Simulation summary

[transition-state theory on ωB97M-V//r2SCAN+rVV10] amorphous SiO2 surface bearing 4.1 OH groups per nm², tetraisopropoxohafnium adsorbed on a full inhibitor layer of acetic acid (bound by AcOH + OH* → C2H3O2* + H2O; 3.4 per nm²), less one molecule per cell,, 1.45 nm² supercell (remark: not checked against measurements; one patch of a glass that a learned potential made; the slab has a lower form; with estimated vibrations): Arrhenius activation energy Ea,des for desorption of the intact molecule, T = 250 °C = 1.88 eV, log10 of the first-order rate constant for molecular desorption in s⁻¹ at 150 °C = -0.7, log10 of the first-order rate constant for molecular desorption in s⁻¹ at 250 °C = 3.6, log10 of the first-order rate constant for molecular desorption in s⁻¹ at 350 °C = 6.5
[transition-state theory on HSE06-D3(BJ)//r2SCAN+rVV10] amorphous Al2O3 surface bearing 7.2 OH groups per nm², butanoic acid adsorbed, 1.11 nm² supercell (remark: not checked against measurements; one patch of a glass that a learned potential made; the slab has a lower form): Arrhenius activation energy Ea,des for desorption of the intact molecule, T = 250 °C = 1.45 eV, log10 of the first-order rate constant for molecular desorption in s⁻¹ at 150 °C = 1.6, log10 of the first-order rate constant for molecular desorption in s⁻¹ at 250 °C = 4.9, log10 of the first-order rate constant for molecular desorption in s⁻¹ at 350 °C = 7.1, log10 of the first-order rate constant for molecular desorption in s⁻¹ at 450 °C = 8.7
[transition-state theory on rev-vdW-DF2//r2SCAN+rVV10] bare TiN(100), RuO4 adsorbed on a full inhibitor layer of pivalic acid (bound by tBuCOOH → C5H9O2* + ½ H2; 3.9 per nm²), 1.78 nm² cell (remark: not checked against measurements; each molecule is taken to wait as the bound ion; its electronic state is in doubt; the adsorbed precursor is ionized, so this holds only at about one per cell; the reference layer relaxed to a lower form; with estimated vibrations): Arrhenius activation energy Ea,des for desorption of the intact molecule, T = 250 °C = 0.78 eV, log10 of the first-order rate constant for molecular desorption in s⁻¹ at 150 °C = 6.1, log10 of the first-order rate constant for molecular desorption in s⁻¹ at 250 °C = 7.9, log10 of the first-order rate constant for molecular desorption in s⁻¹ at 350 °C = 9.1
[transition-state theory on optB88-vdW//r2SCAN+rVV10] bare Ru(0001), (cyclopentadienyl)tris(dimethylamido)hafnium adsorbed on a full inhibitor layer of pyridine (bound by pyridine → pyridine*; 2.5 per nm²), 1.57 nm² cell (remark: not checked against measurements; with estimated vibrations): Arrhenius activation energy Ea,des for desorption of the intact molecule, T = 250 °C = 0.96 eV, log10 of the first-order rate constant for molecular desorption in s⁻¹ at 150 °C = 7.6, log10 of the first-order rate constant for molecular desorption in s⁻¹ at 250 °C = 9.8, log10 of the first-order rate constant for molecular desorption in s⁻¹ at 350 °C = 11.3
[transition-state theory on r2SCAN+rVV10] clean tungsten (110) surface, tetrakis(dimethylamido)hafnium adsorbed on a full inhibitor layer of (diethylamino)trimethylsilane (bound by SiMe3(NEt2) → SiC7H18N* + ½ H2; 2.0 per nm²), less one molecule per cell,, 1.48 nm² supercell (remark: not checked against measurements; with estimated vibrations): Arrhenius activation energy Ea,des for desorption of the intact molecule, T = 250 °C = 1.89 eV, log10 of the prefactor of molecular desorption in s⁻¹ at 250 °C = 23.7, log10 of the first-order rate constant for molecular desorption in s⁻¹ at 150 °C = 1.1, log10 of the first-order rate constant for molecular desorption in s⁻¹ at 250 °C = 5.5, log10 of the first-order rate constant for molecular desorption in s⁻¹ at 350 °C = 8.4
[transition-state theory on ωB97M-V//r2SCAN+rVV10] a-Si3N4 with 4.3 NH2/nm² and 4.3 NH/nm², C6H6 adsorbed, 1.16 nm² supercell (remark: not checked against measurements; one patch of a glass that a learned potential made; the slab has a lower form): Arrhenius activation energy Ea,des for desorption of the intact molecule, T = 250 °C = 0.48 eV, log10 of the first-order rate constant for molecular desorption in s⁻¹ at 150 °C = 9.2, log10 of the first-order rate constant for molecular desorption in s⁻¹ at 250 °C = 10.3, log10 of the first-order rate constant for molecular desorption in s⁻¹ at 350 °C = 11.1, log10 of the first-order rate constant for molecular desorption in s⁻¹ at 450 °C = 11.6
[transition-state theory on optB88-vdW//r2SCAN+rVV10] clean C54-TiSi2(001), MoO2Cl2 adsorbed on a full inhibitor layer of acetylacetone (enol) (bound by Hacac → C5H7O2* + H*; 2.6 per nm²), 1.57 nm² supercell (remark: not checked against measurements; the adsorbed precursor is ionized, so this holds only at about one per cell; the slab has a lower form; with estimated vibrations): Arrhenius activation energy Ea,des for desorption of the intact molecule, T = 400 °C = 0.95 eV, log10 of the first-order rate constant for molecular desorption in s⁻¹ at 250 °C = 7.2, log10 of the first-order rate constant for molecular desorption in s⁻¹ at 400 °C = 9.3, log10 of the first-order rate constant for molecular desorption in s⁻¹ at 550 °C = 10.6
[transition-state theory on rev-vdW-DF2//r2SCAN+rVV10] clean copper (111) surface, (cyclopentadienyl)tris(dimethylamido)hafnium adsorbed on a full inhibitor layer of trichloro(propyl)silane (bound by Si(nPr)Cl3 → SiC3H7Cl2* + Cl*; 2.0 per nm²), less one molecule per cell,, 1.48 nm² supercell (remark: not checked against measurements; the inhibitors move aside, over an unknown barrier; with estimated vibrations): Arrhenius activation energy Ea,des for desorption of the intact molecule, T = 250 °C = 1.19 eV, log10 of the first-order rate constant for molecular desorption in s⁻¹ at 150 °C = 4.9, log10 of the first-order rate constant for molecular desorption in s⁻¹ at 250 °C = 7.6, log10 of the first-order rate constant for molecular desorption in s⁻¹ at 350 °C = 9.5
[transition-state theory on optB88-vdW//r2SCAN+rVV10] clean molybdenum (110) surface, MoO2Cl2 adsorbed on a full inhibitor layer of hexanethiol (bound by HexSH → C6H13* + S* + ½ H2; 2.6 per nm²), less one molecule per cell,, 1.54 nm² supercell (remark: not checked against measurements; the inhibitors move aside, over an unknown barrier; with estimated vibrations): Arrhenius activation energy Ea,des for desorption of the intact molecule, T = 400 °C = 4.11 eV, log10 of the first-order rate constant for molecular desorption in s⁻¹ at 250 °C = -21.4, log10 of the first-order rate constant for molecular desorption in s⁻¹ at 400 °C = -12.6, log10 of the first-order rate constant for molecular desorption in s⁻¹ at 550 °C = -7.0
[transition-state theory on rev-vdW-DF2//r2SCAN+rVV10] Cu2O(100) with 5.6 bridging OH per nm² (a model of copper's native oxide), MoCl5 adsorbed on a full inhibitor layer of acetylacetone (enol) (bound by Hacac + OH* → C5H7O2* + H2O; 2.8 per nm²), less one molecule per cell,, 1.43 nm² cell (remark: not checked against measurements; with estimated vibrations): Arrhenius activation energy Ea,des for desorption of the intact molecule, T = 400 °C = 1.80 eV, log10 of the first-order rate constant for molecular desorption in s⁻¹ at 250 °C = -0.5, log10 of the first-order rate constant for molecular desorption in s⁻¹ at 400 °C = 3.4, log10 of the first-order rate constant for molecular desorption in s⁻¹ at 550 °C = 5.9
[transition-state theory on optB88-vdW//r2SCAN+rVV10] clean platinum (111) surface, MoCl5 adsorbed on a full inhibitor layer of trimethoxy(propyl)silane (bound by Si(nPr)(OMe)3 → SiC6H15O3* + ½ H2; 1.8 per nm²), less one molecule per cell,, 1.67 nm² supercell (remark: not checked against measurements; its electronic state is in doubt; with estimated vibrations): Arrhenius activation energy Ea,des for desorption of the intact molecule, T = 400 °C = 2.94 eV, log10 of the first-order rate constant for molecular desorption in s⁻¹ at 250 °C = -10.2, log10 of the first-order rate constant for molecular desorption in s⁻¹ at 400 °C = -3.8, log10 of the first-order rate constant for molecular desorption in s⁻¹ at 550 °C = 0.2
[transition-state theory on ωB97M-V//r2SCAN+rVV10] amorphous HfO2 surface bearing 6.7 OH groups per nm², (diethylamino)trimethylsilane adsorbed, 1.19 nm² supercell (remark: not checked against measurements; one patch of a glass that a learned potential made): Arrhenius activation energy Ea,des for desorption of the intact molecule, T = 250 °C = 1.04 eV, log10 of the first-order rate constant for molecular desorption in s⁻¹ at 150 °C = 6.7, log10 of the first-order rate constant for molecular desorption in s⁻¹ at 250 °C = 9.1, log10 of the first-order rate constant for molecular desorption in s⁻¹ at 350 °C = 10.7, log10 of the first-order rate constant for molecular desorption in s⁻¹ at 450 °C = 11.9